First-principles data

| formula | space group | case | method | remark | result |
|---|---|---|---|---|---|
| HfTa2Mn3 | P4/mmm | (110) surface, 6.5 Å film | PBEsol+DMFT | - | largest lasting moment of a d shell in the paramagnet 1.425 μB; largest instantaneous moment of a d shell 2.389 μB; mass enhancement of the quasiparticles 2.181 |
| Cs2UO4 (caesium uranate) | I4/mmm | point defect Nb_U, substituted fraction x = 1/5 | DD-r2SCANH | doubtful: the run may have ended in a false, metastable or unconverged electronic or spin state | calculated widest gap near the Fermi level 3.869 eV; calculated gap between filled and empty levels 0.000 eV; largest spin moment on one atom 0.213 μB |
| CaBa2B2S6 | C2/m | (100) face, 9.9 Å slab | HSE06 | - | calculated band gap 3.2 eV |
| CoNi2Al2 | I4/mmm | (001) surface, 14.4 Å film | HSE06 | - | work function 4.7 eV |
| CaCu3O4 | Cmmm | S substituting for O, 12.5% S | r²SCAN | - | lattice constant a 5.692 Å; lattice constant b 11.28 Å; lattice constant c 3.375 Å; mean distance from the doped site to its 3 nearest neighbours 2.242 Å; change in volume per atom 9.783 % |
| MgLaNO | Pca21 | neutral Cu interstitial, 32-atom cell | MS-PBEl | - | calculated widest gap near the Fermi level 1.166 eV; calculated gap between filled and empty levels 0.000 eV |
| Ag2S3 | Fdd2 | (100) face, 12.0 Å slab | HSE06 | - | calculated smallest direct gap 1.955 eV |
| Zn3Hf3N | Fd-3m | point defect Al_Zn (12-fold site), substituted fraction x = 1/12 | r²SCAN | - | substitution energy -0.4 eV |
| CdZn3Hf2Mg2 | Fmmm | - | PET-OMat-S (machine-learned potential) | - | volume 19 Å³/atom |
| Fe2Ca2O4BrCl | Cm | - | r²SCAN | - | mean distance from Cl to its 4 nearest neighbours 2.969 Å; mean distance from Br to its 4 nearest neighbours 2.984 Å |
| GaAlLa2 | Cmcm | - | LDA | doubtful: it includes the strain energy of another functional's geometry | formation energy -0.5 eV/atom |
| NiIr3Fe4 | C2/m | point defect Co_Fe, substituted fraction x = 1/16 | GGA-PBEsol | not the ground state | lattice constant a 5.199 Å; lattice constant b 5.196 Å; lattice constant c 7.628 Å; mean distance from the doped site to its 12 nearest neighbours 2.572 Å; change in volume per atom -0.076 % |